DFT results

germanium(II) iodide (space group R3̄), (101̄1) slab
functional: r²SCAN+D4
VBM depth below vacuum: 5.38 eV

ordered IrGa₀.₂₅Al₀.₇₅ (space group I4/mmm)
functional: DFT (r2SCAN)
density: 14.13 g/cm3
decomposition energy (negative if stable): 7 meV per atom
E_coh: 6.14 eV per atom
DOS at EF: 0.21 per eV per atom

indium monochloride (space group Cmcm)
functional: the study of doping limits (r²SCAN+rVV10, against HSE06's band edges)
p-type Fermi-level pinning energy above the valence-band maximum: -0.01 eV
n-type dopability limit below the conduction-band minimum (CBM): 0.81 eV

thallium(I) nitrite (space group Amm2)
functional: r²SCAN+rVV10
E_form: -0.46 eV per atom
lab value: TlNO2 (cubic, Pm-3m): formation enthalpy = -142 kJ/mol (298 K)

SrMgOsO₆ (space group P3̄1c), (101̄0) slab
functional: r²SCAN+rVV10
ionization potential (semilocal DFT): 6.10 eV
χ (semilocal DFT): 4.63 eV

LaPt (space group P6̄m2), (112̄1) slab
functional: r²SCAN+rVV10
surface energy σ: 0.79 J m-2

CsPdSi (space group C2/m)
functional: r²SCAN+rVV10
E_form: -0.39 eV per atom

AlOF (space group Pmn21)
functional: DFT (r2SCAN)
total magnetic moment per atom: 0.00 μB per atom

CaAlSiH (space group P3m1), (0001) slab
functional: r²SCAN+rVV10
surface energy σ: 0.90 J m-2

KGeSiH (space group P3m1), (112̄1) slab
functional: r²SCAN+rVV10
remark: may be polar
surface energy σ: 0.72 J m-2

bismuth(III) arsenate (space group I4₁/a)
functional: hybrid DFT (HSE06)
calculated smallest direct band-gap energy Eg,dir: 4.58 eV

Si: silicon with 1 Al added and 3 Si removed, in charge state +1, structure 464ad7
functional: PBEsol
total energy change from the initial state: -0.54 eV